DFT results

1. ordered CdGe0.5Si0.5As2 (I-4): HSE06+D3 volume 23.6 Å³/atom
2. AgCuHgZnBr6 (C2): r²SCAN+rVV10 largest acousto-optic figure of merit for longitudinal sound 141.47 10⁻¹⁵ s³/kg, largest Brillouin figure n⁷p²/ρv 1526.5 10⁻⁹ m² s/kg, change of the mean refractive index with pressure 34.52 10⁻³ per GPa, largest stress-optic coefficient 110 per TPa